DFT results

compound; symmetry; case; theory; remark; result
H diffusion along the Σ9 (221)[1-10] symmetric tilt grain boundary in fcc Ir; -; -; DFT-PBEsol; the same calculation in r2SCAN missed its lab check; "energy of substitutional H above the most favourable H configuration there 1.41 eV; relative energy of interstitial H, referenced to the most stable H state there 0.00 eV"
ferroelectric orthorhombic hafnium oxide; -; (Sc_{Hf} + C_{O}) complex, charge +3, at a 3-fold site of O, C1 symmetry; HSE06 at r2SCAN's lattice; -; average C–O bond length over 2 bonds to the defect C 1.304 Å
[Y(C4H3O6)(H2O)6] in aqueous solution; -; "capped square antiprismatic, singlet, ligand bound by 1 alcohol O and 2 carboxyl O, protonated at alcohol O; ligand, in any protonation state: L-tartrate"; ωB97M-V/SMD//B3LYP-D4 with no outer waters; -; "HOMO eigenvalue -8.964 eV; ε_LUMO (orbital may be diffuse) 0.498 eV; ΔG_solv (implicit solvent) -395.2 kJ/mol; electric dipole moment 33.26 D"
zinc-blende GaAs; F-43m; S on As's site next to Sn on Ga's site, in its lowest form at each charge; DFT-HSE06; the pair may not be bound; "ε(+2/0) − E_VBM at ΔV/V = -1.5% (hydrostatic) 0.858 eV; ε(+2/0) − E_VBM at ΔV/V = +1.5% (hydrostatic) 0.862 eV; charge transition level ε(+2/0) relative to the VBM at -2% biaxial strain in the (001) plane, most favorable defect orientation 0.764 eV; charge transition level ε(+2/0) relative to the VBM at +2% biaxial strain in the (001) plane, most favorable defect orientation 0.715 eV; thermodynamic transition level (+2/0) relative to the valence band maximum, uniaxial stress along [110] giving -1% strain, energetically preferred orientation 0.781 eV; thermodynamic transition level (+2/0) relative to the valence band maximum, uniaxial stress along [110] giving +1% strain, energetically preferred orientation 0.806 eV"
the reaction SiH4* → SiH3* + H* on Co/Si-terminated CoSi(100) precovered with 13.7 Si per nm²; -; 1.17 nm² cell; optB88-vdW//rev-vdW-DF2; the same calculation in rev-vdW-DF2 missed its lab check on clean surfaces' barriers; "transition-state energy relative to the adsorbed reactant 0.79 eV; transition-state energy relative to the separately adsorbed products 1.80 eV; E_a,app (from the gas-phase reactant) 0.46 eV"
amorphous In-Ga oxide (In:Ga = 1:2); -; "O atom (bonded to 2 In and 1 Ga; 3.06 Å from the defect) at interstitial H (charge -1; as a hydroxyl; nearest metals Ga at 2.5 Å, Ga at 2.6 Å, In at 2.6 Å, Ga at 2.8 Å and In at 2.8 Å)"; DFT-r2SCAN; "not checked against measurements; a learned potential made the glass; metals trap two of the electrons, and in HSE06 such forms are almost never as stable as charge +1; includes a lasting rearrangement of the glass; without the cell's charged background, about 0.2 eV higher per unit of positive charge; with the core hole its sign may differ"; "O 1s binding energy shift in the initial-state approximation, relative to the O mean in the pristine film -0.11 eV; initial-state O 1s core-level binding energy shift relative to the same atom in the defect-free structure 0.02 eV"
ferroelectric orthorhombic zirconia; -; point defect Si_{i}; DFT-HSE06; "a lower state may be missing; the host's gap may be too narrow; this method missed its lab check"; "trap level E_t − E_v (0/2-) 4.83 eV; trap depth E_c − E_t (0/2-) 0.70 eV; trap level E_t − E_v (2-/4-) 4.96 eV; trap depth E_c − E_t (2-/4-) 0.57 eV"
the aqueous cleavage of the Si-O bond of Si(OH)F2-OH by two HF; -; 3 further explicit waters, etchant at 1 mol/L, its parts already together, associative path; r2SCAN-D4/SMD//B3LYP-D4; "this method missed its lab check; in ωB97M-V/SMD it lies below a neighboring minimum, so is no barrier from that side"; Gibbs free energy change from the isolated reactants to the second transition state (hydrogen transfer) at 25 °C 0.5 kJ/mol